## SnZrBr6 (R-3)
AM05 results
min. optical phonon freq. at Γ (imag. as negative): 30.75 cm-1

## YWN3 (R3c), -2% uniaxial strain along [11-20]
r2SCAN results
min. optical phonon freq. at Γ (imag. as negative): 106.4 cm-1
average electronic part of the relative permittivity: 10.79
long-wavelength index of refraction (isotropic average): 3.284

## NaLiCdO2 (C2/m), +2.25% biaxial strain in the (001) plane
PBEsol results
min. optical phonon freq. at Γ (imag. as negative): 47.56 cm-1

## Ge3C (R-3m), +0.8% biaxial strain in the (0001) plane
MACE-MPA-0 (machine-learned potential) results
min. optical phonon freq. at Γ (imag. as negative): 32.60 cm-1